Simulation summary

DFT (PBEsol) gives the band of the Si-O stretch of O bonded to Hf and Si (mixed with the Hf-O stretch of O bonded to Hf and Si; one mode per cell) at the reacting site before the step O-HfCl3* + glycol → O-HfCl2(OCH2CH2OH)* + HCl (earlier: HfCl4 binds at O-H and loses Cl as HCl) on low-cristobalite SiO2(101) (single-silanol coverage: 4.9 nm⁻²) (1.6 nm² cell) a mean length of the stretching bonds of 1.629 Å. r2SCAN ΔSCF on r2SCAN+rVV10 geometries predicts that an N atom (bonded to 2 C and Si, and to Si of the surface; one of 2 alike) of intact adsorbed SiMe2(NMe2)2 on bare β-Si3N4 (0001) surface (coverage 0.67 per nm²) (remark: its lab check passed, but had no case like this; the surface is metastable, as it has a lower form; at best metastable, as a reacted form is lower) has a core-level N 1s binding energy (from the vacuum level of the adsorbate-free surface, calibrated to one measured line) of 405.75 eV, a core-level N 1s binding-energy shift (relative to the substrate's own line) of 3.12 eV, an initial-state part of the N 1s shift (relative to the substrate's own line) of 2.93 eV and a final-state (screening) part of the N 1s shift (relative to the substrate's own line) of 0.19 eV.